r2SCAN run on W2Co3Pt4 (space group C2/m) (remark: doubtful) finished: V/N = 14 Å³ per atom
PET-OMat-S (machine-learned potential) run on Co3NiGe8 (space group C2) finished: V/N = 15 Å³ per atom
r2SCAN run on Rh2BiPS2 (space group P21) finished: V/N = 18 Å³ per atom
SevenNet-0 (machine-learned potential) run on LiUFe4P4 (space group Cmmm) finished: V/N = 13 Å³ per atom
SevenNet-l3i5 (machine-learned potential) run on ZrCu3 (space group P63/mmc) finished: V/N = 15 Å³ per atom
rev-vdW-DF2 run on Ta2WS6 (space group C2/m) finished: V/N = 19 Å³ per atom
PBEsol run on AgAuTe (space group C2/m) finished: V/N = 23 Å³ per atom
vdW-DF3-opt1 run on AsP2S6 (space group P-31m) finished: V/N = 19 Å³ per atom